Simulation summary

Calculations on a (100)-oriented monoclinic B₅P₂AsSb₂ surface [C2] (11.5 Å slab) with SCAN (remark: doubtful: it includes the strain energy of another functional's geometry) yield a surface energy σ of 2.0 J/m^2.
Calculations on Co_Ir in cubic AlCuIrTi [F-43m] (1 of 8 replaced) with HSE06 (remark: doubtful: it includes the strain energy of another functional's geometry) yield a substitution energy of 2.1 eV.
With r²SCAN+D3(BJ), we obtain for a two-dimensional (2D) nanosheet of monoclinic ZrTeS₄ [C2/m] (3 layers thick) a theoretical minimum direct energy gap of 1.213 eV.
With r2SCAN, we obtain for tetragonal RhTa [P4/nmm] an average DOS within approximately ±0.4 eV of the Fermi level of 0.821 states/eV per atom.